A neutral Al-on-Mn antisite (AlMn) (next to 6 Al, 2 Ga and 4 Mn) in ordered MnGa0.25Al0.75 (Pmmm, orthorhombic) (32-atom cell) was studied in PBEsol+DMFT, where its largest persistent d-electron local moment in the paramagnet equals 2.744 μ_B and its maximum instantaneous local moment of a d shell equals 3.087 μ_B.

Within r2SCAN, an Au dopant on a Mo site (AuMo) in MoP2 (Cmc21, orthorhombic) (1 in 12) is found to have an a-axis length of 3.161 angstrom, a lattice constant b of 11.29 angstrom, a c lattice constant of 5.043 angstrom, a mean dopant–neighbour distance over the 7 closest atoms of 2.611 angstrom and a lattice volume change on a per-atom basis of 1.659 %.

The (110) facet of RhKCs2Cl6 (Fm-3m, cubic) (11.2 Å film) was studied in HISS+SOC, where its calculated Eg (direct) equals 3.912 eV.

A Mo dopant on a Ti site (MoTi) in In3PdIrTi3 (P-6, hexagonal) (1 in 9) was studied in HSE06, where its average DOS within approximately ±0.4 eV of the Fermi level equals 0.467 states/eV per atom.

The (110) facet of MoW2Nb (Fm-3m, cubic) (9.0 Å film) was studied in MACE-MPA-0 (machine-learned potential), where its surface energy per unit area equals 2.98 J/m^2.

Within PET-MAD-S 1.6 (machine-learned potential), Tl5BiTe4 (C2/m) is found to have a softest optical mode frequency at q = 0 (negative if unstable) of 24.71 cm⁻¹.

Within OFR2, the (001) facet of RhAsTe (P213, cubic) (15.4 Å film) is found to have an ionization potential (IP) of 4.84 eV.

A Li dopant on an Au site (LiAu) in AuCo2Si4 (R-3m, rhombohedral) (1 in 4) was studied in vdW-DF-C09 (remark: doubtful: it includes the strain energy of another functional's geometry), where its substitution energy E_sub equals 0.30 eV.

Bi4Ga4CdS (R3m, rhombohedral) was studied in r2SCAN+D4, where its formation energy per atom equals -0.15 eV/atom.

Pt substituting for Pb in rock-salt PbTe (Fm-3m) (1 in 16) was studied in r2SCAN (remark: doubtful), where its substitution energy E_sub equals 2.34 eV.

The (11-20) surface of InAl4P3Sb2 (R3m) (8.2 Å film) was studied in HSE06, where its calculated Eg (direct) equals 1.872 eV.

Within BEEF-vdW, a Mg dopant on a Ga site (MgGa) (3-fold site) in Ga3Fe (P42/mnm, tetragonal) (1 in 24) is found to have a calculated HOMO-LUMO energy gap ΔEHL of 0.109 eV.

A vanadium dopant on a Cd site in Cd2GeAs4 (Pnma, orthorhombic) (1 in 8) was studied in HSE06, where its substitution energy E_sub equals -0.42 eV.

The (100) facet of Zn2BaSi2 (I4/mmm, tetragonal) (6.7 Å film) was studied in HISS+SOC (remark: doubtful: it includes the strain energy of another functional's geometry), where its surface energy per unit area equals 0.91 J/m^2.

Within HISS, the (110) facet of Ni8Ir2Fe (C2/m, monoclinic) (3.4 Å film) is found to have a net magnetic moment μ of 1.24 μ_B/atom.

A 2D sheet of At (Cmce, orthorhombic) (4 layers) was studied in rVV10, where its calculated Eg (direct) equals 0.623 eV.

The (001) facet of Pt4Co3Fe2 (C2/m, monoclinic) (22.5 Å film) was studied in CHGNet 0.3.0 (machine-learned potential), where its surface energy per unit area equals 1.27 J/m^2.

Within HSEsol, a (11-20) film of La2PtPd (about 8 Å thick ({110} on the underlying cubic axes), with Lu for the outermost La) is found to have a calculated band-gap energy of 0.00 eV.

Within DD-RSH-CAM, a neutral vacancy on the Zn sublattice (VZn) (site 3 of 8) in ordered ZnS0.125Se0.875 (P3m1, trigonal) (48-atom cell) is found to have a calculated HOMO-LUMO energy gap ΔEHL of 0.000 eV.

Within GAM, Sr2BaTe2S (C2/c, monoclinic) is found to have a mean atomic volume of 38.1 Å^3/atom.

An Ir dopant on a Ni site (IrNi) in Ni2ZrSi2 (I4/mmm, tetragonal) (1 in 10) was studied in r2SCAN, where its a-axis length equals 3.765 angstrom, its c lattice constant equals 9.715 angstrom, its mean dopant–neighbour distance over the 4 closest atoms equals 2.345 angstrom and its lattice volume change on a per-atom basis equals 1.550 %.

Within r2SCAN+D4, an In dopant on an Al site (InAl) (next to 3 P and 1 Si) in AlSiP (P3m1, trigonal) (1 in 18) is found to have a substitution energy E_sub of 0.66 eV.

Within HSE06, a Sb dopant on a Te site (SbTe) in CdCu2SiS2Te2 (Fmm2, orthorhombic) (1 in 8) is found to have a substitution energy E_sub of 1.32 eV.

Within HISS, the (100) surface of H2InPO5 (P-1) (10.4 Å film) is found to have an ionization potential (IP) of 8.48 eV.

CuCo8Hf3 (R3m, rhombohedral) was studied in PBEsol, where its average DOS within approximately ±0.4 eV of the Fermi level equals 1.254 states/eV per atom, its spin polarisation of the electronic states near the Fermi level equals -34.53 % and its largest local spin magnetic moment μ_spin equals 0.916 μ_B.

A neutral vacancy on the In sublattice (VIn) in Sn2In3IrLa3 (P31m, trigonal) (27-atom cell) was studied in r2SCAN, where its average DOS within approximately ±0.4 eV of the Fermi level equals 0.403 states/eV per atom.

NaO2Br (P21/c, monoclinic) was studied in r2SCAN, where its mean atomic volume equals 16.9 Å^3/atom.

Within HSE06, a Cu dopant on a Fe site (CuFe) (site 1 of 2) in Fe3O4 (Amm2, orthorhombic) (1 in 18) (remark: doubtful: it includes the strain energy of another functional's geometry) is found to have a substitution energy E_sub of 1.02 eV.

Ru5NbTa2Ti2 (P4/mmm, tetragonal) was studied in r2SCAN, where its average DOS within approximately ±0.2 eV of the Fermi level equals 0.477 states/eV per atom.

The (001) facet of ordered CoSn0.5Ge0.5 (P21/c, monoclinic) (13.4 Å film) was studied in r2SCAN, where its average DOS within approximately ±0.2 eV of the Fermi level equals 0.733 states/eV per atom.

The (11-20) facet of HfRb2F6 (P-3m1, trigonal) (9.1 Å film) was studied in LDA, where its electron affinity (EA) equals 1.93 eV.

Within HSE12s, the (11-20) surface of TiAuAl (P63/mmc) (6.6 Å film) is found to have a calculated band-gap energy of 0.00 eV.